Lu3TlC [Pm-3m], electrons by HSE06+SOC => Seebeck coefficient at 300 K (doping 1e+18 per cm³) -59 μV/K, Seebeck coefficient at 300 K (doping 1e+19 per cm³) -63 μV/K, Seebeck coefficient at 300 K (doping 1e+20 per cm³) -68 μV/K, Seebeck coefficient at 300 K (doping 1e+21 per cm³) -21 μV/K
tetragonal Ca<sub>2</sub>ZnN<sub>2</sub> [I4/mmm], holes in the valence band by r2SCAN+SOC (remark: The undoped crystal's own electrons and holes change the coefficient by 10 μV/K or more up to 10¹⁹ per cm³ at 900 K, and the second set's often at heavier doping and lower temperature too. Those values hang on the gap, and on giving electrons and holes the same relaxation time. r2SCAN usually makes a gap too narrow. HSE06 gives these bands a gap of 1.63 eV) => Seebeck coefficient at 300 K (doping 1e+18 per cm³) 589 μV/K, Seebeck coefficient at 300 K (doping 1e+19 per cm³) 393 μV/K, Seebeck coefficient at 300 K (doping 1e+20 per cm³) 210 μV/K, Seebeck coefficient at 300 K (doping 1e+21 per cm³) 68 μV/K
tetragonal Ta<sub>3</sub>Ru<sub>5</sub>B<sub>2</sub> [P4/mbm], holes in the valence band by r2SCAN+SOC (remark: The undoped crystal's own electrons and holes change the coefficient by 10 μV/K or more up to 10²¹ per cm³ at 300 K, up to 10²¹ at 600 K and up to 10²¹ at 900 K, and the second set's often at heavier doping and lower temperature too. Those values, of which some even have their sign reversed, hang on the overlap, and on giving electrons and holes the same relaxation time. r2SCAN can close a real gap. HSE06 gives these bands no gap) => Seebeck coefficient at 300 K (doping 1e+18 per cm³) -3 μV/K, Seebeck coefficient at 300 K (doping 1e+19 per cm³) -3 μV/K, Seebeck coefficient at 300 K (doping 1e+20 per cm³) -3 μV/K, Seebeck coefficient at 300 K (doping 1e+21 per cm³) -2 μV/K
anti-K2NiF4-type Ba<sub>4</sub>Bi<sub>2</sub>O, holes in the valence band by HSE06+SOC => Seebeck coefficient at 300 K (doping 1e+18 per cm³) 350 μV/K, Seebeck coefficient at 300 K (doping 1e+19 per cm³) 170 μV/K, Seebeck coefficient at 300 K (doping 1e+20 per cm³) 42 μV/K